Calculated properties

wurtzite beryllia, Be-site Si / DD-RSH-CAM / nearest-neighbor Si-O distance (charge state -4): 1.80 Å / silicon displacement from the lattice site in the -4 charge state: 0.49 Å
tantalum metal (Im-3m), Ti diffusion by exchange with a vacancy, substituting for Ta, as a complex with a vacant Ta site / PBEsol on r2SCAN geometries (remark: not checked against measurements) / activation energy for migration in three dimensions: 0.82 eV / maximum saddle-point energy of the dopant-moving jumps, with the lowest dopant–vacancy pair as zero: 0.53 eV / Eb(solute–vacancy), with Eb > 0 for attraction: 0.16 eV
H/Si(001)-(2×1), H-covered everywhere but the reaction site, reaction SiH2Cl* + H* → SiH2* + HCl(g) (elimination from an adsorbed fragment; the group's Cl leaves with the other site's H) at the two atoms of one dimer (Ge-SiH2Cl and Ge-H), slab model with a 2.36 nm² lateral cell / rev-vdW-DF2//r2SCAN+rVV10 (remark: not checked against measurements; a lower path may exist; the path's product lies well above the lowest) / Ea,rev (from adsorbed products): 0.25 eV
zb-GaN with 12.5% of the cations replaced by Zn and 4.17% of the N sites left vacant for charge compensation, stress-free, Ga42Zn6N46 SQS supercell, one configuration / r2SCAN (remark: not checked against measurements) / energy above the wurtzite phase: 31.8 meV per formula unit
model SiOCH: methylated a-SiO2, 2.8 Si-CH3 nm⁻², 1.4 OH nm⁻², reaction O-H* + WCl5 → O-WCl4* + HCl, 1.45 nm² of surface per supercell / r2SCAN+rVV10 (remark: one patch of a glass that a learned potential made; the slab may have a lower form) / H–Cl separation at the saddle point for the bond that forms: 1.48 Å / W–O separation at the saddle point for the bond that forms: 1.99 Å / dTS(O–H) of the bond cleaved in the reaction: 1.30 Å / dTS(W–Cl) of the bond cleaved in the reaction: 2.64 Å / lower limit of the transition-state imaginary frequency: 747 cm-1 / zero-point energy correction to the transition-state energy relative to the separated reactants: -0.11 eV
AlN(10-10)-supported Cu_5 cluster (bare support), lowest-energy geometry found, no chemical reaction with the support / r2SCAN+rVV10 (remark: this method missed its lab check) / cluster binding energy per atom vs. separated adatoms on the surface (positive = bound): 0.72 eV / E_detach (one atom to an isolated adatom): 1.11 eV / energy per metal atom referenced to the bulk phase of the metal: 0.92 eV / binding energy per atom relative to free atoms (positive = bound): 3.22 eV / dissociation energy into adsorbed 3-atom and 2-atom clusters: 1.04 eV
adsorbed atomic V on Si/V-terminated VSi2(11-20) (C40 structure), unreconstructed, termination with the lowest surface energy / RPBE (remark: the same calculation in r2SCAN missed its lab check on pure metals' adatoms; its lowest form is V on Si's site plus Si adatom; a lower path may exist; uses lower magnetic states in which it wasn't relaxed; this ideal face wouldn't be stable in equilibrium) / activation energy for migration along [001]: 2.26 eV / effective diffusion barrier along [001], formation energy plus migration barrier, stoichiometric crystal at 300 °C: 3.38 eV / migration barrier along [001] relative to the lowest metastable state on the path: 1.63 eV / energy barrier to migration at right angles to [001]: 1.54 eV / Q⊥ (E_f + Em) for diffusion perpendicular to [001], stoichiometric crystal at 300 °C: 2.65 eV / energy barrier for migration transverse to [001] from the lowest metastable minimum on the path: 0.91 eV
rhombohedral aluminum trifluoride, B interstitial / r2SCAN / nearest-neighbor B-F distance (charge state +3): 1.36 Å / nearest-neighbor B-F distance (charge state +1): 1.46 Å / nearest-neighbor B-F distance (charge state 0): 1.29 Å / nearest-neighbor B-F distance (charge state -1): 1.37 Å
gas-phase dissociative ionization e⁻ + InMe(NHtBu) → In(NHtBu) + CH3⁺ + 2 e⁻ / r2SCAN-D4//ωB97X-D3(BJ) (remark: not checked against measurements) / thermodynamic threshold energy at 0 K: 10.89 eV
TS(Rh(CH2CHCH2)(CO)2 + SiH2Cl2 → Rh(CH2CHCH2)(SiH2Cl)Cl(CO)2, gas-phase oxidative addition), on the singlet potential energy surface / ωB97X-D3(BJ) / imag. freq. (abs. value): 130 cm-1 / total Hirshfeld charge of the reactant 1 fragment: 0.21 e
reaction 3 RhCp(CO)2(g) + 2 Si2H6(g) → Rh3Si4(s) + 3 CpH(g) + 6 CO(g) + 9/2 H2(g) / CCSD(T) with measured sublimation enthalpies and rev-vdW-DF2's formation energy of the solid / ΔHr at 298 K: -4.14 eV
amorphous In-Ga oxide (In:Ga = 3:1), In atom (bonded to 6 O; 3.46 Å from the defect) at interstitial H (charge -1; as a hydroxyl; nearest metals Ga at 2.4 Å, Ga at 2.5 Å, In at 2.7 Å, Ga at 2.8 Å and In at 3.0 Å) / HSE06 on r2SCAN geometries (remark: such values missed their lab check, which had only other elements; a learned potential made the glass; it may ionize in a larger cell; metals trap two of the electrons, and in HSE06 such forms are almost never as stable as charge +1; includes a lasting rearrangement of the glass) / ¹¹⁵In C_Q: 124 MHz
MoF5 + Al(CH3)2Cl → MoClF4 + Al(CH3)2F (gas-phase ligand exchange) / ωB97X-D3(BJ) / d(Mo-F) for the reacting bond of reactant 1: 1.81 Å / Mayer bond order of the first reactant's reacting molybdenum–fluorine bond: 0.96 / first reactant's Hirshfeld charge on molybdenum: 1.08 e / length of the aluminum–chlorine bond that reacts in the second reactant: 2.11 Å / Mayer bond order of the reacting Al-Cl bond in the second reactant: 1.14 / Hirshfeld charge of the aluminum atom in the second reactant: 0.58 e
an isolated pair of neutral Mg and In atoms, lowest electronic state found, relative to the separate atoms / scalar-relativistic r2SCAN (remark: not checked against measurements) / interaction potential at an internuclear distance of 0.5 Å: 1126.1 eV / interaction potential at an internuclear distance of 0.6 Å: 644.9 eV / interaction potential at an internuclear distance of 0.7 Å: 396.9 eV / interaction potential at an internuclear distance of 0.8 Å: 256.7 eV / interaction potential at an internuclear distance of 0.9 Å: 164.0 eV / interaction potential at an internuclear distance of 1 Å: 103.4 eV
one P atom filling a single Ti vacancy 5.1 Å beneath the Si/Ti-terminated (210) facet of TiSi, axes b < c < a, P relaxes off the site / RPBE on rescaled rev-vdW-DF2 geometries (remark: the same calculation in rev-vdW-DF2 missed its lab check on pure metals) / substitutional impurity formation energy (μ_P set by gaseous PH3 minus 3/2 H2, μ_Ti by bulk solid Ti): 3.59 eV
GaMe3 adsorbed on bare Si(100), with buckled dimers (p(2×2)), coverage 0.85 per nm², reacted: split into GaC2H6 (on Si) and CH3 (on Si), 1 Ga-C bond opened / HSE06-D3//r2SCAN+rVV10 (remark: the same calculation in r2SCAN+rVV10 missed its lab check; other products may be lower) / ΔE_ads, reactive, from the gas phase (exothermic < 0): -3.03 eV
H_i defect in amorphous In-Ga-Zn oxide, cation ratio In:Ga:Zn = 2:1:3, q = -1, O–H group with O–Zn = 1.96, 1.98 Å, O–In = 2.39 Å, H···O = 1.88 Å to the next O / r2SCAN (remark: a learned potential made the glass; this method's wavenumbers just missed their lab check) / harmonic ν(O-H): 3410 cm-1 / d(O–H): 0.979 Å / net charge on H by Bader partitioning: 0.60 e
cyclo[CH2CH2CH2CH2CH2CH2CHCH]* on Si-terminated IrSi(011) (lattice axes b < a < c) / detailed balance with unit sticking on rev-vdW-DF2 (remark: this method missed its lab check on binding energies) / base-10 logarithm of the desorption rate constant in s⁻¹ at 200 °C: 3.8 / base-10 logarithm of the desorption rate constant in s⁻¹ at 300 °C: 6.3 / base-10 logarithm of the desorption rate constant in s⁻¹ at 400 °C: 8.1
amorphous In-Ga-Zn oxide (In:Ga:Zn = 2:1:2), Ga atom (neighbours O at 1.82, 1.86, 1.94 and 2.20 Å; nearest metal Zn at 2.92 Å; 1.7 Å from the defect) at an O vacancy (charge +1; the missing O was bonded to 1 In and 2 Ga; nearest metals Ga at 1.7 Å, Ga at 1.9 Å, In at 2.6 Å, Ga at 3.1 Å and Zn at 3.4 Å) / r2SCAN (remark: a learned potential made the glass; this form is never the stable one in HSE06) / s contribution to the local spin moment in the PAW sphere: 0.044 electrons / p contribution to the atom's net spin in its projector augmented-wave (PAW) sphere: 0.061 electrons / nd↑ − nd↓ in the atom's PAW sphere: 0.010 electrons
HNMe2 adsorbed on amorphous InGaZnO4 with 6.9 OH per nm², intact molecule, surface coverage 0.86 nm^-2 / r2SCAN+rVV10 (remark: one small patch, and a learned potential made the glass; the surface is metastable, as it has a lower form) / surface deformation energy: 0.49 eV / deformation energy of the adsorbate: 0.04 eV / interaction energy between the deformed adsorbate and the deformed surface: -1.80 eV / Ec^nl contribution to E_ads: -0.37 eV
bare W(110) versus amorphous SiO2 with 4.1 OH per nm², initial uptake of (cyclopentadienyl)tris(dimethylamido)hafnium after the inhibitor hexafluoroacetylacetone (enol) (100 Pa; a layer with a one-molecule gap in each cell wherever it stays), precursor at 10 Pa / transition-state theory on rev-vdW-DF2//r2SCAN+rVV10 (no better than guessing on published processes) (remark: this method missed its lab check on sticking probabilities; first steps on ideal surfaces, not a film's selectivity; one patch of a glass that a learned potential made; the slab has a lower form; this approach missed its lab check on selectivity; uptake on W(110) may be too high) / log10 of the ratio of the uptake rate on W(110) to that on SiO2 at 150 °C: 0.0 / log10 of the ratio of the uptake rate on W(110) to that on SiO2 at 250 °C: 0.0 / log10 of the ratio of the uptake rate on W(110) to that on SiO2 at 350 °C: -0.4
wurtzite gallium(III) nitride, Ga-site Pt, μi = μi(pure element) for every species / HSE06 (remark: a hybrid suits this metal reservoir poorly; not checked against measurements) / formation energy with the Fermi level at midgap: 5.64 eV / stable charge state q at midgap EF: 0.00 e / formation energy in the +2 charge state with the Fermi level at the valence band maximum: 4.20 eV / formation energy in the +1 charge state with the Fermi level at the valence band maximum: 4.67 eV / formation energy in the 0 charge state with the Fermi level at the valence band maximum: 5.64 eV / formation energy in the -1 charge state with the Fermi level at the valence band maximum: 8.02 eV
single Ta atom on freestanding 1H-WSe2 monolayer with two adjacent Se vacancies in the top Se layer / r2SCAN+rVV10 (remark: not checked against measurements; from below, a trap on the path costs more to leave; assumes that the spin changes freely) / penetration barrier from above, relative to the landing site: 4.76 eV / crossing barrier from the lower face to the upper face, with the landed adatom as initial state: 0.08 eV
beta-gallia (C2/m), Ga-site Hg, most stable configuration of each charge state / HSE06 (remark: not checked against measurements) / relaxation volume of the defect with charge 0: 11.2 Å³
hydroxylated α-Al2O3(0001) surface with 15.3 bridging OH groups per nm², band of the O-H stretch of OH bonded to two Al (one mode per cell) at the reacting site before the step O-H* + O-MoF5* → (O)2MoF4* + HF (earlier: MoF6 binds at O-H and loses F as HF), computational cell 1.4 nm² in area / PBEsol (remark: such values missed their lab check in r2SCAN+rVV10) / band position (harmonic approximation): 3756 cm-1
gaseous ZnMe2(thf), thf: tetrahydrofuran / PBE0-D3(BJ) / magnitude of the dipole moment: 3.10 D / orbital energy of the HOMO: -6.68 eV / calculated H-L gap: 6.35 eV / ZPVE: 497.2 kJ/mol / S°(298 K): 456 J/(mol K) / harmonic IR peak position of the most intense band: 703 cm-1
slab model of the orthorhombic Pbcn Hf0.5Zr0.5O2 (100) surface (free-standing, 6 cation layers), indexed on a 4.9 × 5.7 × 5.2 Å cell, Hf and Zr in alternate planes, in-plane lattice relaxed, with areas as cut, bare / r2SCAN+rVV10 (remark: not checked against measurements) / lower principal in-plane strain from the bulk's lattice (positive if tensile): 1.60 % / higher principal in-plane strain from the bulk's lattice (positive if tensile): 3.05 % / energy gained by relaxing the in-plane lattice: 19.8 meV per cation
TiAlN2 (I41/amd), neutral Ti vacancy, reconstructed, with one Al atom moved from its own site to a site of Ti, removed Ti referred to the pure element / RPBE on rescaled r2SCAN geometries (remark: not checked against measurements) / defect formation energy: 2.07 eV
polar Pca2₁ orthorhombic HfO2, at zero stress / LDA / lattice constant a: 5.182 Å / unit-cell dimension along the b axis: 4.977 Å / cell length c: 4.997 Å
Si(001)/SiO2/HfO2 structure with aluminum incorporated in the gate dielectric, O atom (bonded to 2 Si at 1.62 Å with an angle of 152°; 3.3 Å from the defect's centre; 1.0 Å into the amorphous SiO2 from the Si/SiO2 interface at the channel's upper face) at a Si dangling bond (backed by three Si) (charge +1; 1.0 Å into the Si from the Si/SiO2 interface at the channel's upper face) in a stack / HSE06 ΔSCF (remark: atoms' shifts narrowly missed their lab check; one small model of the interface) / O 1s core-level shift relative to the same atom in the defect-free structure: 0.31 eV
gaseous TiCl3(acac), name: (acetylacetonato)trichlorotitanium / ωB97X-D3(BJ) / Hirshfeld charge on Ti: 0.46 e / minimum Hirshfeld charge on a single Cl atom: -0.19 e / maximum Cl partial atomic charge (Hirshfeld): -0.16 e / stockholder (Hirshfeld) charge of the coordinated acetylacetonate: 0.06 e
(100) face of ZnCl2 in the δ phase, reaction Zn(py)* + 2 Cl* → Zn vacancy + ZnCl2(py)(g) (py = pyridine) at a top Zn atom (originally bonded to 4 Cl), periodic surface cell, 1.82 nm² in area / r2SCAN+rVV10 (remark: not checked against measurements) / energy required for desorption of the etch product: 2.25 eV